Calculated properties

An Al atom (in C4H10AlO3; bonded to O and C, and to 2 O of the surface) of the adsorbed product of the step O-AlEt2* + O3 → O-AlEt(OOOEt)* (earlier: AlEt3 monomer binds at O-H and loses Et as C2H6) on (101)-oriented α-cristobalite SiO₂ with a single-silanol surface concentration of 4.9 × 10¹⁴ cm⁻² (adsorbed at a surface density of 0.61 × 10¹⁴ per cm²) was studied in r2SCAN+rVV10 (remark: the product may have lower forms), where its Al-O bond distance equals 1.78 Å, its Al-C bond distance equals 1.94 Å, its shortest Al–O bond length to the surface equals 1.73 Å, its longest Al–O bond length to the surface equals 1.96 Å and its Δz above the uppermost heavy atom of the adsorbate-free surface equals 0.9 Å.